crystal; symmetry; case; theory; modulus of rigidity [GPa]; E-modulus [GPa]; measured
PbTiO3; Fd-3m; -; DFT (PBE); 53; 141; PbTiO3 (P4mm): Young's modulus = 81 GPa (298 K)
tetragonal BiAlO4; No. 109; -; DFT (r2SCAN); 90; 230; -
orthorhombic ScAlSi; No. 63; -; DFT (r2SCAN); 66; 159; -
trigonal Li3Sc3Nb2C4; No. 164; -; DFT (r2SCAN); 37; 93; -
rhombohedral TbH2Br; No. 166; -; r²SCAN+rVV10; 25; 63; -
tetragonal EuRe4B4; No. 94; -; DFT (r2SCAN); 130; 333; -
CuVO3; Im-3; -; DFT (PBE); 97; 255; -
triclinic CsAgHg2I6; No. 1; -; r²SCAN+rVV10; 4; 10; -
Ba3Sn2O6(OH)2; P1; -; r²SCAN+rVV10; 43; 112; -
monoclinic NiMnO2(OH)2; No. 4; -; r²SCAN+U; 103; 256; -
hexagonal TcBe3; No. 194; -; DFT (PBE); 38; 106; -
tetragonal PbCu2O4; No. 88; -; DFT (r2SCAN); 58; 155; -
tetragonal PaSbTe; No. 129; no spin; r²SCAN+rVV10; 40.2; 103; -
GdCoAl3; Pm-3m; -; DFT (r2SCAN); 47; 122; -
BiCuSe2; R-3m; -; r²SCAN+rVV10; 19; 53; -
cubic Cu2TiAl; No. 225; -; DFT (r2SCAN); 67; 175; -
tetragonal Ba3Co2Si2F4; No. 139; -; DFT (r2SCAN); 31; 81; -
tetragonal BiCoO3; P4mm; -; DFT (r2SCAN); 41; 106; -
tetragonal chromium monoboride; No. 141; -; DFT (r2SCAN); 243; 563; -
hexagonal dinickel silicide; No. 189; -; DFT (r2SCAN); 78.6; 210; Ni2Si (Pnma): Young's modulus = 160.88 GPa
trigonal VRe2; No. 164; no spin; DFT (r2SCAN); 154; 401; -
hexagonal Gd6IrAu2; No. 189; -; DFT (r2SCAN); 16; 43; -
hexagonal Ti5B4S3; No. 187; -; DFT (PBE); 159; 372; -
orthorhombic EuPdBi; No. 62; -; DFT (r2SCAN); 30; 77; -
HfVF8; C2/c; -; r²SCAN+rVV10; 24; 60; -
HfRe2; P63/mmc; -; DFT (r2SCAN); 79; 216; -
tetragonal TaRu; No. 123; -; DFT (PBE); 73; 200; Young's modulus = 250 GPa (L1_0)
tetragonal V2CrIr4Zn; No. 123; -; DFT (r2SCAN); 121; 316; -
monoclinic manganese(III) sulphate; No. 14; -; r²SCAN+U; 33.9; 85; -
NbCoB; P-62m; -; DFT (r2SCAN); 164; 407; -
cubic YHg; No. 221; -; DFT (r2SCAN); 31; 81; -
tetragonal WMo4B3; No. 140; -; DFT (PBE); 166; 421; -